Calculated properties

When Hf₂FeSi₂ in C2/m is calculated with r2SCAN meta-GGA, the energy of formation is -0.75 eV/atom.

We ran r2SCAN+rVV10 on the Sc₂TlC (0001) surface in P6₃/mmc and found that its surface energy is 1.51 J/m2.

We ran r2SCAN meta-GGA on BaPd₃Au₂ in P6/mmm and found that its net moment is 0.00 μB/atom.

We ran r2SCAN meta-GGA on the BiMg₂GaN₄ (001) surface in Pmn2₁ (remark: may be polar) and found that its surface energy is 1.70 J/m2.

We ran isotropic Eliashberg theory in r2SCAN on V₂InC in P6₃/mmc and found that its superconducting temperature by isotropic Eliashberg theory is 0.1 K.

We ran HSE06 hybrid DFT on CaAu₂O₄ in I4₁/a and found that its net moment is 0.00 μB/atom.

When the Ca₆AlCr₃Si₆O₂₄ (010) surface in C2/c is calculated with r2SCAN+U (remark: may be polar), the surface energy is 1.76 J/m2.

We ran HSE06 with spin-orbit coupling on BiSbTe3 in R-3m and found that its inversion energy by HSE06 (negative if inverted) is -0.43 eV, its band gap by HSE06 with spin-orbit coupling is 0.12 eV and its topological band gap by HSE06 is 0.12 eV.

When chalcopyrite CdSiAs₂ in I4̄2d is calculated with an optimally tuned hybrid (PBE-based), the tuned share of exact exchange at short range is 25.2 % and the spread of the Wannier function that it's tuned on is 3.62 Å².

When chalcopyrite AgAlS2 in I-42d is calculated with HSE06 hybrid DFT, the calculated least direct gap is 3.16 eV. When it is measured, the band gap is 3.13 eV (chalcopyrite).

We ran r2SCAN meta-GGA on the (10-12) surface of La3Bi2Se in P-3m1 and found that its surface energy is 0.50 J/m2.

We ran r2SCAN meta-GGA on AgMgGaTe₃ in Cc and found that its energy of formation is -0.56 eV/atom.